Simulation summary

When Eu₂O₂S [#164] is calculated with r2SCAN, the ρ × λ (worst axis) is 74.6 ×10⁻¹⁶ Ω m² and the transport spin polarisation is 100 %.